Simulation summary

With HSE06 hybrid DFT, we obtain for N_O near the a-Al₂O₃/a-In₃GaZn₂O₈ interface (interface 1, depth 2.4 Å into a-In₃GaZn₂O₈, CN(Ga) = 2, CN(Zn) = 1) (remark: one site in one model; a metastable level; the glass itself may hold the carrier; includes a wider rearrangement of the stack; not converged with the cell's size; this method missed its lab check; includes rebonding) a vertical charge transition level above the VBM of amorphous In₃GaZn₂O₈ (charge +1 → +2) of 0.49 eV, an E_rel (q: +1 → +2, after the vertical transition) of 1.61 eV and a mass-weighted displacement ΔQ between charge states +2 and +1 of 27.9 amu^½ Å.
With RPBE//rev-vdW-DF2, we obtain for Al(C₂H₅)₂(ads) → Al(C₂H₅)(ads) + C₂H₅(ads) on η2-phase CuAl(001), Al/Cu-terminated, Miller indices referred to axes b < c < a (remark: this method puts whole depositions too far uphill) a ΔE_rxn (species adsorbed separately) of -0.43 eV.
With RPBE, we obtain for SiO₂ [P4₁2₁2, no. 92] (α-cristobalite structure) an a of 5.134 Å and a c of 7.180 Å.
Calculations on polar orthorhombic (Pca21) Hf0.5Zr0.5O2 with Ba on 6.25% of the cation sites and W on 6.25% of the cation sites (stress-free, one quasi-random Hf14Zr14Ba2W2O64 cell, single domain, axis 1 the long one and 3 along the polarization as counted from fluorite) with r²SCAN+rVV10 (remark: not checked against measurements) yield a clamped-film piezoelectric coefficient d33,f along c of -7.10 pm/V.
Calculations on the aqueous cleavage of the Si-O bond of SiF-O at a corner of the cube Si8O12, whose other corners bear H (a cluster model of SiO2) by HF (3 extra explicit H2O, [etchant] = 1 M, associative pathway) with PBE0-D3(BJ)/SMD//B3LYP-D4 (remark: this method missed its lab check) yield a relative Gibbs energy of the post-reaction complex (25 °C, separated reactants as zero) of 28.6 kJ/mol.
Calculations on an O atom (bonded to 1 In and 3 Zn at 1.95 to 2.14 Å) in a-In-Zn-O (cation ratio In:Zn = 1:2) (non-defective cell, melt-quench realization 7) with r2SCAN meta-GGA (remark: such values missed their lab check; a learned potential made the glass) yield a ¹⁷O NMR quadrupolar coupling parameter C_Q of 2.41 MHz and an electric field gradient asymmetry parameter of 0.08.
Calculations on Mn in an interstitial position in 3C-SiC [F4̄3m, no. 216] (charge state +2, 5 unpaired electrons, free-carrier scattering neglected, defect concentration 1 × 10²⁰ cm⁻³) with r²SCAN + T-matrix and Boltzmann transport (remark: this method missed its lab check on dopants that give free carriers; the defect's scattering is probably a little low; leaves out scattering by the defect's spin or reorientation) yield an avg. phonon-defect scattering rate (ΔIFC only, f = 2 THz) of 0.081 ns⁻¹, an avg. phonon-defect scattering rate (ΔIFC only, f = 3 THz) of 0.47 ns⁻¹, an avg. phonon-defect scattering rate (ΔIFC only, f = 4 THz) of 1.7 ns⁻¹, an avg. phonon-defect scattering rate (ΔIFC only, f = 6 THz) of 11 ns⁻¹, an avg. phonon-defect scattering rate (ΔIFC only, f = 8 THz) of 66 ns⁻¹ and an avg. phonon-defect scattering rate (ΔIFC only, f = 12 THz) of 160 ns⁻¹.
With HSE06 hybrid DFT, we obtain for N_i in the interfacial region of Si₄O₅N₂ on Si(001) (bonded to 3 Si (charge +1) or 2 Si (charge -1), 1.5 Å into Si from interface 2) (remark: one site in one model; includes a wider rearrangement of the stack; its rebonding leaves an atom further out short of a bond; the defect moves or rebonds away from this site; this method missed its lab check) an effective correlation energy U for defect charge q = 0 of 0.25 eV.